Calculated properties

HISS gives a Mg substitutional (MgC) in carbon (C) (Fd-3m) (N↑ − N↓ equivalent to 1 μB at q = -1 and 0 μB at q = -2) (remark: such values missed their lab check) an emission width at 0 K (electron capture at charge -1) of 0.32 eV and an emission width at 0 K (hole capture at charge -2) of 0.31 eV.

DFT-HSE06 gives the vacancy–C complex (VO–CAl) in alpha-alumina (total magnetic moment 0 μB for q = +1 and 1 μB for q = 0, metastable configuration at q = +1) (remark: it has rearranged away from the named sites; one charge is never the lowest (negative U); such values missed their lab check) an emission width at 0 K (electron capture at charge +1) of 0.86 eV and an emission width at 0 K (hole capture at charge 0) of 0.82 eV.